DFT results

| Formula | Symmetry | Functional | Result |
|---|---|---|---|
| Rb2Tl3AgBr6 | C2/m | r2SCAN+rVV10 | field gradient Vzz (Rb) 0.98 ×10²¹ V/m²; field gradient's asymmetry (Rb) 0.93; quadrupole coupling size (Rb) 3.18 MHz; highest NQR line (Rb) 1.80 MHz; field gradient Vzz (Ag) 5.57 ×10²¹ V/m²; field gradient's asymmetry (Ag) 0.16 |
| Ca4Mg3In2 | P-3m1 | DFT-r2SCAN | field gradient Vzz (In) 4.03 ×10²¹ V/m²; field gradient's asymmetry (In) 0.00; quadrupole coupling size (In) 75.1 MHz; highest NQR line (In) 12.5 MHz |